DFT results

We ran r2SCAN+SOC on ordered Ge0.5Si5.5C (space group Cm) and found that its density of states within about 0.4 eV of the Fermi level is 0.041 states/eV per atom.
When Ni substituting for Ge in MnCo2Ge (space group Fm-3m) (1 in 8) is calculated with r2SCAN, the density of states within about 0.4 eV of the Fermi level is 0.440 states/eV per atom, the spin polarisation near the Fermi level is 35.49 %, the net spin moment of the cell is 42 μB and the largest spin moment on one atom is 3.232 μB.
We ran PBEsol on Zn2Al3 (space group P-3m1) and found that its lowest optical phonon at the zone centre (negative if imaginary) is 55.56 cm⁻¹.
We ran PBEsol on niobium substituting for aluminum in B2 rhodium aluminide (1 in 16) and found that its density of states within about 0.4 eV of the Fermi level is 0.471 states/eV per atom.